DFT results

MgZnO2 (Pmc21), Re on Zn's site, an ordered alloy | r²SCAN (remark: this charge state isn't settled) | Bader charge on Re for defect charge state q = +1: 1.59 e